Formula, Symmetry, System, Method, Calculated E_gap [eV], experiment
W₃NP, "I4/mcm, #140", -, HSE, 0.00, -
LaAg₅S₄, "C2/m, #12", -, PBE0-1/3, 2.41, -
Cu₂ZnSnSSe₃, "P1, #1", -, r2SCAN0, 1.79, "Cu2ZnSn(S0.25Se0.75)4 (alloy, kesterite, I-4): optical gap 1.1 eV (film, solar cell absorber, S/(S+Se) ratio by EDS, external quantum efficiency)"
InAl₄N₂As₃, "I4̄m2, #119", -, GGA-PBEsol, 0.00, -
Ag4Tl4S6TeSe, P1, -, HSE, 0.29, -
FrK₂Au₃Sb₂, "R3̄m, #166", -, HSE, 1.44, -
AuSnSb, "P2₁3, #198", "+3% biaxial strain in the (001) plane, other dimensions held", HSE, 0.00, -
PbS, "Amm2, #38", +0.5% biaxial strain in the (001) plane, GGA-PBEsol, 0.00, "unstrained PbS (galena, Fm-3m): band gap 0.4 eV"